First-principles data

Formula; Symmetry; System; Method; Result
rhombohedral MnMgCs2F6; R3m; -; r2SCAN; total magnetic moment per atom 0.0 μ_B/atom
orthorhombic Na2O; Pnma; uniaxial strain ε = +2% along [100]; r2SCAN; theoretical Eg (direct) 2.670 eV